First-principles data

Within DFT-HSE06, a Nb dopant on a Hf site (14-fold site) in hafnium cobalt phosphide (Hf6CoP2) [P31m] (1/18 substitution) is found to have a substitutional energy of 0.0 eV.
Within HSEsol, the (110) surface of Mg2Nb2O7 [C2/m] (5.2 Å film) is found to have an electron affinity χ of 3.1 eV.
Within DFT-PBEsol, a Cl dopant on a S site in Cd3STe2 [Imm2] (1/5 substitution) is found to have a substitutional energy of 0.6 eV.
Within DFT-r2SCAN, a Ti dopant on a vanadium site in copper manganese vanadium oxide (CuMnVO4) [Cmcm] (1/4 substitution) (remark: not the ground state) is found to have a net spin magnetization integrated over the cell of 19 Bohr magnetons and a largest atomic spin magnetic moment of 4.415 Bohr magnetons.
Within HSE03, a neutral Rh vacancy in a sheet of BiRhBr6 (32-atom cell) is found to have an ionization potential of 7.2 eV.
Hf4TiSSe9 [Cm] was studied in HSE06+D3, where its atomic volume equals 25 Å³/atom.
An O dopant on a N site (site 2 of 3) in ordered In0.4Ga0.6N [I-4m2] (1/25 substitution) was studied in DFT-PBEsol, where its substitutional energy equals -1.9 eV.
A (110)-oriented surface of intermetallic Ta5Nb4Pt [P4/mmm] (9.3 Å thick film) was studied in vdW-DF-cx, where its DOS near EF (about ±0.2 eV) equals 1.069 states/eV per atom.